iron diphosphide (001)/ScAl3N4 (010) [wurtzite (11-20)] interface
functional: r2SCAN+rVV10 with HSE06 band edges
valence offset (film less substrate): 2.13 eV
conduction offset (film less substrate): -1.29 eV

Fm-3m GeTe(100) on P4/nmm PbClF(001)
functional: r2SCAN+rVV10 with HSE06 band edges
valence offset (film less substrate): 3.67 eV
conduction offset (film less substrate): -0.335 eV

indium niobate (110)/iron disilicide (010) interface
functional: r2SCAN+rVV10 with HSE06 band edges
valence offset (film less substrate): -3.45 eV
conduction offset (film less substrate): -0.206 eV

Ba2ZnAs2 (010)/magnesium oxide (100) interface
functional: r2SCAN+rVV10 with HSE06 band edges
valence offset (film less substrate): 3.36 eV
conduction offset (film less substrate): -2.21 eV

BaAgSb (11-20)/tetragonal germanium dioxide (100) interface
functional: r2SCAN+rVV10 with HSE06 band edges
valence offset (film less substrate): 3.93 eV
conduction offset (film less substrate): 0.535 eV

potassium fluoride (100)/K3OI (100) interface
functional: r2SCAN+rVV10 with HSE06 band edges
valence offset (film less substrate): -5.14 eV
conduction offset (film less substrate): 0.905 eV

calcium telluride (100)/Ca3SnO (100) interface
functional: r2SCAN+rVV10 with HSE06 band edges
valence offset (film less substrate): -2.27 eV
conduction offset (film less substrate): -0.484 eV

aluminum antimonide (110)/strontium titanate (110) interface, coincidence cell 2
functional: r2SCAN+rVV10 with HSE06 band edges
valence offset (film less substrate): 2.33 eV
conduction offset (film less substrate): 0.547 eV

CaGeN2 (110)/lutetium tantalate (010) interface
functional: r2SCAN+rVV10 with HSE06 band edges
valence offset (film less substrate): 2.82 eV
conduction offset (film less substrate): 1.12 eV

aluminum carbide (0001)/germanium (100) interface
functional: r2SCAN+rVV10 with HSE06 band edges
valence offset (film less substrate): -1.35 eV
conduction offset (film less substrate): 0.119 eV

I-42d CuGaS2(103) on Fm-3m NaH(100)
functional: r2SCAN+rVV10 with HSE06 band edges
valence offset (film less substrate): 0.845 eV
conduction offset (film less substrate): -1.87 eV

argon (110)/Bi2GeO5 (100) interface
functional: r2SCAN+rVV10 with HSE06 band edges
valence offset (film less substrate): -2.85 eV
conduction offset (film less substrate): 4.03 eV

R-3m RbSmO2(0001) on Pnma GeS(100)
functional: r2SCAN+rVV10 with HSE06 band edges
remark: 4f levels left out
valence offset (film less substrate): 0.824 eV
conduction offset (film less substrate): 4.02 eV

I-42d CuAlS2(110) on R-3m CaGa2As2(10-14)
functional: r2SCAN+rVV10 with HSE06 band edges
valence offset (film less substrate): -1.83 eV
conduction offset (film less substrate): 0.906 eV

P2/c ZnWO4(010) on I41/a CaWO4(101)
functional: r2SCAN+rVV10 with HSE06 band edges
valence offset (film less substrate): -0.500 eV
conduction offset (film less substrate): -1.73 eV

Cmc21 Si2N2O(010) on F-43m CdTe(100)
functional: r2SCAN+rVV10 with HSE06 band edges
valence offset (film less substrate): -1.60 eV
conduction offset (film less substrate): 3.76 eV

P-4m2 InGaSb2(112) [zincblende (110)] on P-3m1 HfS2(0001)
functional: r2SCAN+rVV10 with HSE06 band edges
valence offset (film less substrate): 1.84 eV
conduction offset (film less substrate): 0.104 eV

silica (001) [P41212]/magnesium selenide (100) interface
functional: r2SCAN+rVV10 with HSE06 band edges
valence offset (film less substrate): -3.04 eV
conduction offset (film less substrate): 1.97 eV

yttrium scandate (001)/copper gallium diselenide (110) interface, coincidence cell 2
functional: r2SCAN+rVV10 with HSE06 band edges
valence offset (film less substrate): -2.03 eV
conduction offset (film less substrate): 2.91 eV

barium fluoride (110)/tin dioxide (110) interface
functional: r2SCAN+rVV10 with HSE06 band edges
valence offset (film less substrate): -2.21 eV
conduction offset (film less substrate): 3.77 eV

Pna21 MgSiN2(100) on Pm-3m Ca3BiN(100)
functional: r2SCAN+rVV10 with HSE06 band edges
valence offset (film less substrate): -3.51 eV
conduction offset (film less substrate): 1.37 eV

AlInN2 (010) [wurtzite (10-10)]/BaO2H2 (001) interface, coincidence cell 2
functional: r2SCAN+rVV10 with HSE06 band edges
valence offset (film less substrate): 2.44 eV
conduction offset (film less substrate): -1.53 eV

P42/mbc SeO2(100) on R-3c Al2O3(11-23)
functional: r2SCAN+rVV10 with HSE06 band edges
valence offset (film less substrate): -3.25 eV
conduction offset (film less substrate): -6.43 eV

Ca3SnO (110)/copper indium diselenide (110) interface
functional: r2SCAN+rVV10 with HSE06 band edges
valence offset (film less substrate): 1.67 eV
conduction offset (film less substrate): 1.17 eV